Formula, Space group, Case, Method, Remark, Result
wurtzite gallium nitride, P63mc, "Li_Ga-Sc_Ga pair, total magnetization (μB): 1 for q = -1, 0 for q = -2", HSE, such values missed their lab check, "lattice relaxation energy in charge state -1, starting from the relaxed structure of charge state -2 0.56 eV; dimensionless Huang–Rhys coupling constant S for the defect relaxing in charge state -1 from its charge -2 geometry 13; effective mode energy in charge state -1, one-dimensional -1/-2 configuration coordinate 36 meV; lattice relaxation energy in charge state -2, starting from the relaxed structure of charge state -1 0.77 eV; dimensionless Huang–Rhys coupling constant S for the defect relaxing in charge state -2 from its charge -1 geometry 16; effective mode energy in charge state -2, one-dimensional -1/-2 configuration coordinate 43 meV"
amorphous indium gallium zinc oxide with an atomic ratio of In:Ga:Zn = 4:1:1, -, "O atom (bonded to 1 In and 2 Ga at 1.83 to 2.12 Å), no defects, quench #5", HSE06 on r²SCAN geometries, such values missed their lab check; a learned potential made the glass, electric quadrupole coupling constant C_Q of the O-17 nucleus 4.09 MHz
"thermal ALD of Ni2Al3 on Al-terminated Ni2Al3(10-11) from Ni(Me-amd)2, then AlH3(N(CH3)3)", -, "doses: 10 Pa for 2 s then 100 Pa for 10 s, with 5 s purges, Me-amd: N,N'-dimethylacetamidinate", a mean-field microkinetic model on r²SCAN+rVV10//rev-vdW-DF2 (worse than guessing on published processes), "this model missed its lab check; growth from the precursor alone may be false; the precursor already loosens a ligand as it lands; the model has no sink for the precursor's carbon, so any that stays limits growth; saturation is unsure, as dense layers rebuild the surface; unlimited, CVD-like growth from an endless supply of gas, off the film's composition, with solid C favoured; the amount may depend on the film's assumed reach; the co-reactant alone keeps depositing its own metal; not yet steady", net number of Al atoms deposited per unit area per cycle at 300 °C 8200 atoms/nm²; net number of Ni atoms deposited per unit area per cycle at 300 °C 220 atoms/nm²
"Be/Ge co-doped zinc-blende AlN (25% Be and 25% Ge, as fractions of cation sites)", -, "zero external stress, random alloy modelled by one Al24Be12Ge12N48 SQS", r²SCAN+rVV10, not checked against measurements, ΔE vs. wurtzite (B4) 15.3 meV per formula unit
beta-gallium oxide, -, "Be_Ga-H_i pair, charge +1, spin 1/2, on the Ga site with 4 O at a mean 1.84 Å, about C1 symmetry, nucleus: O with 1 Be at 1.73 Å and 2 Ga at 1.93 to 2.11 Å, with the most spin", r²SCAN on HSE06 geometries, in a test radical the isotropic part was over 25% off the all-electron value, isotropic part of the ¹⁷O hyperfine tensor -97.6 MHz; ¹⁷O anisotropic HFCC A_aniso (A∥ = A_iso + 2A_aniso) -101 MHz
amorphous indium gallium zinc oxide with an atomic ratio of In:Ga:Zn = 10:1:1, -, "O atom (neighbours In at 2.04 Å (which has 5 O), In at 2.07 Å (5 O), In at 2.15 Å (6 O); 2.74 Å from the defect) at an O vacancy holding one H (charge -1; as H on metal; the missing O was bonded to 3 In and 1 Zn; nearest metals In at 2.1 Å, In at 2.1 Å, Zn at 2.2 Å, In at 2.6 Å and Zn at 3.7 Å)", LAK on r²SCAN geometries, "such values missed their lab check; a learned potential made the glass; it may ionize in a larger cell; metals trap two of the electrons, and in HSE06 such forms are almost never as stable as charge +1; the sign means little, as η is near 1", electric quadrupole coupling constant C_Q of the O-17 nucleus -4.17 MHz; EFG asymmetry parameter η 0.99
ferroelectric orthorhombic hafnium oxide, -, "In_Hf, charge +1, spin 1, about C1 symmetry, nucleus: Hf with 7 O at 2.03 to 2.18 Å, 3.16 Å from the atom with the most spin", PBEsol on HSE06 geometries, "a lower, rearranged state exists; the electron may be partly the host's own", ∫(ρ↑ − ρ↓) dV over the atom's Voronoi cell -0.015 electrons
Nb, Im-3m, "Mg on Nb's site at the 1/2⟨111⟩ screw dislocation, Burgers vector 1/2⟨111⟩, line along ⟨111⟩, one defect per 8.5 Å of line", GGA-PBEsol, -, "distance between Mg and its closest neighboring atom at the core 2.80 Å; Löwdin Q(Mg), core site 1.16 e; distance of the lowest-energy site from the dislocation core centre 1.4 Å; percentage excess in Voronoi volume at its preferred site in the pristine core 2.8 %"
amorphous In-Ga-Zn oxide (In:Ga:Zn = 1:4:1), -, "Ga atom (bonded to 5 O; to 6 O without the defect; 3.65 Å from the defect) at an O vacancy holding one H (charge +1; as H on metal; the missing O was bonded to 1 In, 2 Ga and 1 Zn; nearest metals Ga at 1.8 Å, In at 2.3 Å, Ga at 2.8 Å, Zn at 2.9 Å and Zn at 3.2 Å)", HSE06 on r²SCAN geometries, such values missed their lab check; a learned potential made the glass, ⁷¹Ga quadrupole coupling C_Q (eQV_zz/h) 19.8 MHz
copper, Fm-3m, "Co–Co solute pair (both atoms on Cu lattice sites), supercell of 108 sites, pair 3.58 Å apart on sites 3.57 Å apart with 4 host neighbours in common, moments aligned parallel", r²SCAN, this method missed its lab check on indium's pairs in Cu and Ag; a lower filling of the d orbitals may be missing, Eb (positive if bound) 0.019 eV
inward diffusion of S at the Sc-terminated ScSi(010) surface, -, "axes c < a < b, 1.7 S atoms/nm², from its most stable site on the surface to that up to 2.15 Å deep", rev-vdW-DF2, "not checked against measurements; run without spin, though it may be magnetic; a whole plane shifted sideways, so it may depend on the slab's size; a lower route may have been missed; the saddle leads to a state with a displaced host atom", overall energy barrier without zero-point correction 3.80 eV; zero-point energy (ZPE) contribution to the activation barrier 0.01 eV; prefactor of the rate constant at 300 °C 8.7e+11 s⁻¹
cubic gallium phosphide, -, "O_P-Te_P pair, charge +1, spin 1/2, about C1 symmetry, nucleus: P with 4 Ga at 2.34 to 2.36 Å, 2.36 Å from the atom with the most spin", r²SCAN on HSE06 geometries, this charge is never the stable one; the isotropic part lacks core polarization, ³¹P isotropic hyperfine interaction a_iso 83.0 MHz; b(³¹P) (A∥ = a + 2b) 13.3 MHz